compound	symmetry	theory	result
Ir₂Sr₂O₇	#74	r2SCAN	nearest neighbours (Ir–O) 1.90 Å; nearest neighbours (Sr–O) 2.35 Å
La2Au2Sb	P4/mbm	r2SCAN+rVV10	nearest neighbours (Au–Au) 2.78 Å; nearest neighbours (La–Au) 3.07 Å; nearest neighbours (Au–Sb) 3.15 Å